DFT results

InGaZnO4 with an amorphous structure, O atom (bonded to 2 In and 1 Ga; 3.62 Å from the defect) at interstitial H (charge +1; as a hydroxyl; nearest metals Zn at 2.3 Å, Ga at 2.4 Å, Zn at 2.8 Å, In at 3.0 Å and Ga at 3.1 Å); LAK on r2SCAN geometries (remark: such values missed their lab check; a learned potential made the glass; the structure isn't a minimum in HSE06; includes a lasting rearrangement of the glass); NQCC C_Q for ¹⁷O 3.56 MHz